Computed values

* LaCu4In (Cmmm): HSE formation energy from the elements -0.25 eV per atom